Calculated properties

Fe-Ni compound FeNi3 (Cmmm, No. 65) by DFT-r2SCAN => volume-normalized absorption cross section of a small nanosphere in water (400–700 nm) 13 μm²/μm³, volume-normalized absorption cross section of a small nanosphere in water (700–1350 nm) 4.2 μm²/μm³
Ni6GeSi (P4/mmm) by DFT-r2SCAN => volume-normalized absorption cross section of a small nanosphere in water (400–700 nm) 22 μm²/μm³, volume-normalized absorption cross section of a small nanosphere in water (700–1350 nm) 4.4 μm²/μm³
Sc-Fe-Zn compound ScFeZn4 (F-43m, No. 216) by DFT-r2SCAN => volume-normalized absorption cross section of a small nanosphere in water (400–700 nm) 14 μm²/μm³, volume-normalized absorption cross section of a small nanosphere in water (700–1350 nm) 4.0 μm²/μm³
La-Rh-Zn compound La3Rh4Zn4 (Immm, No. 71) by DFT-r2SCAN => volume-normalized absorption cross section of a small nanosphere in water (400–700 nm) 14 μm²/μm³, volume-normalized absorption cross section of a small nanosphere in water (700–1350 nm) 4.2 μm²/μm³
Zr-Ir-Sn compound ZrIrSn (P-62c, No. 190) by DFT-r2SCAN => volume-normalized absorption cross section of a small nanosphere in water (400–700 nm) 9.6 μm²/μm³, volume-normalized absorption cross section of a small nanosphere in water (700–1350 nm) 3.1 μm²/μm³
Sr2Pd7Al12 (P-6) by DFT-r2SCAN => volume-normalized absorption cross section of a small nanosphere in water (400–700 nm) 18 μm²/μm³, volume-normalized absorption cross section of a small nanosphere in water (700–1350 nm) 4.6 μm²/μm³
Y-Ni-Ag compound Y2Ni2Ag3 (Cmmm, No. 65) by DFT-r2SCAN => volume-normalized absorption cross section of a small nanosphere in water (400–700 nm) 17 μm²/μm³, volume-normalized absorption cross section of a small nanosphere in water (700–1350 nm) 5.2 μm²/μm³
NbW3Te6Se2 (Pmm2) by r2SCAN+rVV10 => volume-normalized absorption cross section of a small nanosphere in water (400–700 nm) 6.5 μm²/μm³, volume-normalized absorption cross section of a small nanosphere in water (700–1350 nm) 0.72 μm²/μm³
Hf-Au-Ga compound Hf2AuGa3 (Cm, No. 8) by DFT-r2SCAN => volume-normalized absorption cross section of a small nanosphere in water (400–700 nm) 12 μm²/μm³, volume-normalized absorption cross section of a small nanosphere in water (700–1350 nm) 5.5 μm²/μm³
YMg3Zn8 (R3m) by DFT-r2SCAN => volume-normalized absorption cross section of a small nanosphere in water (400–700 nm) 9.2 μm²/μm³, volume-normalized absorption cross section of a small nanosphere in water (700–1350 nm) 2.8 μm²/μm³
Hf-Zr-In compound Hf2ZrIn (P4/mmm, No. 123) by DFT-r2SCAN => volume-normalized absorption cross section of a small nanosphere in water (400–700 nm) 16 μm²/μm³, volume-normalized absorption cross section of a small nanosphere in water (700–1350 nm) 4.1 μm²/μm³
thorium gold silicide (ThAuSi) (P-6m2, No. 187) by DFT-r2SCAN => volume-normalized absorption cross section of a small nanosphere in water (400–700 nm) 15 μm²/μm³, volume-normalized absorption cross section of a small nanosphere in water (700–1350 nm) 5.9 μm²/μm³
Nd-Ni-In compound NdNi2In (Pmma, No. 51) by DFT-r2SCAN => volume-normalized absorption cross section of a small nanosphere in water (400–700 nm) 18 μm²/μm³, volume-normalized absorption cross section of a small nanosphere in water (700–1350 nm) 5.4 μm²/μm³
scandium iridium phosphide (Sc2Ir5P2) (P4/mmm, No. 123) by DFT-r2SCAN => volume-normalized absorption cross section of a small nanosphere in water (400–700 nm) 10 μm²/μm³, volume-normalized absorption cross section of a small nanosphere in water (700–1350 nm) 3.2 μm²/μm³
Y4Sb2AsSe (P2/m, No. 10) by r2SCAN+rVV10 => volume-normalized absorption cross section of a small nanosphere in water (400–700 nm) 11 μm²/μm³, volume-normalized absorption cross section of a small nanosphere in water (700–1350 nm) 7.4 μm²/μm³
silver nickel telluride (AgNiTe4) (P2/m, No. 10) by r2SCAN+rVV10 => volume-normalized absorption cross section of a small nanosphere in water (400–700 nm) 18 μm²/μm³, volume-normalized absorption cross section of a small nanosphere in water (700–1350 nm) 3.1 μm²/μm³